DFT results

the reaction RhCp(CO)2* → Rh(cyclo[CCHCHCHCH])(CO)2* + H* on Rh(100) was studied in optB88-vdW//rev-vdW-DF2 (remark: the same calculation in rev-vdW-DF2 missed its lab check), where its energy of the activated complex relative to the reactant in the gas phase equals -3.43 eV.
H loss from adsorbed HCOOH to give HCOO* and H* on Mo(321) after preadsorption of 2.4 C5H5 per nm² (1.67 nm² of surface per periodic cell) was studied in rev-vdW-DF2 (remark: this method missed its lab check on clean surfaces' barriers; the layer has a lower arrangement that the search missed; any barrier to entering the layer is left out), where its energy of the activated complex relative to the reactant in the gas phase equals -1.36 eV.
HCOOH(a) → COOH(a) + H(a) on Ru(10-15) precovered with 0.6 p-cymene/nm² (1.69 nm² cell, cymene: p-cymene) was studied in optB88-vdW//rev-vdW-DF2 (remark: the same calculation in rev-vdW-DF2 missed its lab check on clean surfaces' barriers; the search may have missed a lower arrangement of the layer; any barrier to entering the layer is left out), where its energy of the activated complex relative to the reactant in the gas phase equals -0.96 eV.
Within RPBE//rev-vdW-DF2, dissociation of adsorbed W(CH3)6 into adsorbed W(CH3)5 and CH3 on the Si-terminated (112) surface of tetragonal WSi2 carrying 7.2 H atoms per nm² (1.24 nm² of surface per periodic cell) (remark: any barrier to entering the layer is left out) is found to have an energy of the activated complex relative to the reactant in the gas phase of 1.17 eV.
Within r2SCAN+rVV10//rev-vdW-DF2, SiHCl3(ad) → SiHCl2(ad) + Cl(ad) on NiSi(111) (Ni/Si-terminated) with dmap precoverage 1.9 nm⁻² (1.54 nm² cell, dmap: 1-dimethylamino-2-propoxide) (remark: the same calculation in rev-vdW-DF2 missed its lab check on clean surfaces' barriers; the layer has a lower arrangement that the search missed; any barrier to entering the layer is left out; the saddle is mainly another motion than the bond's breaking) is found to have an energy of the activated complex relative to the reactant in the gas phase of 0.06 eV.
Within optB88-vdW//rev-vdW-DF2, the reaction HCOOH* → COOH* + H* on Ir(111) precovered with 1.2 (EtCp) per nm² (1.61 nm² cell) (remark: the same calculation in rev-vdW-DF2 missed its lab check on clean surfaces' barriers; any barrier to entering the layer is left out) is found to have an energy of the activated complex relative to the reactant in the gas phase of -0.05 eV.
Within rev-vdW-DF2, the reaction SiH3N(CH3)2* → N(CH3)2* + SiH3* on Co/Si-terminated CoSi(100) precovered with 2.6 acac per nm² (1.56 nm² cell, acac: acetylacetonate) (remark: this method missed its lab check on clean surfaces' barriers; only an estimate, as no saddle converged) is found to have an energy of the activated complex relative to the reactant in the gas phase of 1.10 eV.
Within rev-vdW-DF2, the decomposition of AlH(CH3)2* to Al(CH3)2* + H* on the Al/Co termination of CoAl(110) in the presence of preadsorbed aluminum (14.3 atoms/nm²) (0.91 nm² of surface per periodic cell) (remark: this method missed its lab check on clean surfaces' barriers) is found to have an energy of the activated complex relative to the reactant in the gas phase of -1.57 eV and a change in transition-state energy from the clean surface, with both energies relative to the gas of 0.96 eV.
the dissociation of adsorbed Ta(CH3)3Cl2 into adsorbed Ta(CH2)(CH3)2Cl2 and H on the Cl-covered, Si-terminated TaSi2(10-12) surface (7.9 Cl nm⁻²) (1.53 nm² of surface per periodic cell) was studied in rev-vdW-DF2 (remark: this method missed its lab check on clean surfaces' barriers; the surface itself rearranges; counts from the reactant's rearranged layer; the top may be too high, as its layer is in a higher form than the reactant's; may include a further rebuilding of the surface), where its energy of the activated complex relative to the reactant in the gas phase equals 1.89 eV.
the reaction Al(CH3)2Cl* → Al(CH3)Cl* + CH3* on Al-terminated RuAl(100) precovered with 6.5 CH3 per nm² (1.07 nm² cell) was studied in rev-vdW-DF2 (remark: this method missed its lab check on clean surfaces' barriers; the saddle has no imaginary mode on a rigid slab; the layer rearranges into a higher form than its reference, and a lower one may exist), where its energy of the activated complex relative to the reactant in the gas phase equals 0.87 eV.
the reaction SiH2Cl2* → SiHCl2* + H* on Si-terminated PtSi(011) (axes b < a < c) precovered with 5.1 F per nm² (1.58 nm² cell) was studied in rev-vdW-DF2 (remark: this method missed its lab check on clean surfaces' barriers; any barrier to entering the layer is left out), where its energy of the activated complex relative to the reactant in the gas phase equals 0.14 eV.
the surface reaction Rh(CH2CHCH2)(CO)2* → Rh(CO)2* + CH2CHCH2* on the (011) face of MnP-type RhSi (lattice axes ordered b < a < c) with Si termination and 12.6 preadsorbed Si per nm² (1.58 nm² of surface per periodic cell) was studied in r2SCAN+rVV10//rev-vdW-DF2 (remark: the same calculation in rev-vdW-DF2 missed its lab check on clean surfaces' barriers; the search may have missed a lower arrangement of the layer), where its energy of the activated complex relative to the reactant in the gas phase equals -1.82 eV and its change in transition-state energy from the clean surface, with both energies relative to the gas equals 1.17 eV.